Calculated properties

r²SCAN with spin–orbit coupling gives electrons in Ca2 Ga2 S3 Se2 [P-3m1, trigonal] a S at carrier concentration 1e+18 cm⁻³ and T = 300 K of -303 μV/K, a S at carrier concentration 1e+19 cm⁻³ and T = 300 K of -132 μV/K and a S at carrier concentration 1e+20 cm⁻³ and T = 300 K of -27 μV/K.
r²SCAN+rVV10 predicts that Ga2 Te5 [C2/m, monoclinic] (at 600 kelvin) has a frequency at which the normalised accumulated lattice thermal conductivity reaches 50% of 32 cm⁻¹ and a frequency at which the normalised accumulated lattice thermal conductivity reaches 90% of 85 cm⁻¹.